Calculated properties

formula & symmetry & theory & remark & total magnetic moment per atom [μ_B/atom] \\
\hline
PaPt₂ & I4/mmm, #139 & r2SCAN & - & 0.00 \\
BaCl₃K & P3m1, #156 & HSE06 & - & 0.00 \\
BeP & I4/mmm, #139 & r2SCAN & - & 0.00 \\
HgPd₃ & I4/mmm, #139 & r2SCAN+rVV10 & - & 0.00 \\
C₂Cr₂V & Cmcm, #63 & r2SCAN & - & 0.00 \\
Au₃CaP₂ & P6₃/mmc, #194 & PBEsol & - & 0.00 \\
BaO₆SbSrTa & R3, #146 & r2SCAN+rVV10 & - & 0.00 \\
Ba₂HgO₆W & I4̄2m, #121 & HSE06 & - & 0.00 \\
yttrium selenide fluoride (YSeF) & Cmcm, #63 & r2SCAN+D4 & - & 0.00 \\
AlSi₂Tc₂ & I4/mmm, #139 & r2SCAN & - & 0.05 \\
Li7In & Fm-3m & r2SCAN & - & 0.00 \\
Ba₂Bi₂Sb & Immm, #71 & r2SCAN+rVV10 & - & 0.00 \\
AlNiTb & P6̄2m, #189 & r2SCAN & 4f moments left out & 0.00 \\
Na₆MgCH₄I₈ & Pmm2, #25 & r2SCAN & - & 0.00 \\
Ge₃OsRu & Pnc2, #30 & r2SCAN+rVV10 & - & 0.00 \\
PbMgSi2Se6 & Fdd2 & r2SCAN+rVV10 & - & 0.00 \\
Hg₃Li₅ & P4/mmm, #123 & r2SCAN+rVV10 & - & 0.00 \\
barium diazenide (BaN₂) & I4/mmm, #139 & r2SCAN+rVV10 & - & 0.00 \\
GaKNa₂O₃ & Pnma, #62 & r2SCAN & - & 0.00 \\
AgHgO₆Pb₂ & Cmmm, #65 & r2SCAN & - & 0.00 \\
AlSO2Cl3 & P-1 & r2SCAN+D4 & - & 0.00 \\
Al₅B₄Os₈V & P4/mmm, #123 & r2SCAN & - & 0.00 \\
Rb2O2 & Immm & r2SCAN & - & 0.00 \\
MgRa & Pm3̄m, #221 & PBEsol & - & 0.00 \\
TaRuP & Pnma & r2SCAN & - & 0.00 \\
BaRh₂Si₂ & I4/mmm, #139 & r2SCAN & - & 0.00 \\
Ba2PtSn & Amm2 & r2SCAN & - & 0.00 \\
NaSe₂Zr & R3̄m, #166 & r2SCAN+rVV10 & - & 0.00 \\
BC₂Ti₃ & R3̄m, #166 & r2SCAN & the magnetic order is undecided & 0.00 \\
AlAsSi₃ & Cc, #9 & r2SCAN+rVV10 & - & 0.00 \\
matlockite-type BaBrF & P4/nmm & r2SCAN+rVV10 & - & 0.00 \\
t-sodium tetrathiophosphate & - & r2SCAN+rVV10 & - & 0.00 \\